DFT results

Pd4Al3Ge (R3) by r²SCAN → a-axis length 6.924 angstrom, c lattice constant 8.429 angstrom, mass density 8.247 g/cc, mean NN distance 2.561 angstrom
rhombohedral HfZr$_{2}$V$_{2}$N$_{5}$ (R$\bar{3}$m, rhombohedral), biaxial ε$_{∥}$ = +1.5%, (11$\bar{2}$0) plane by PET-MAD-S 1.6 (machine-learned potential) → volume per atom 10.8 Å3/atom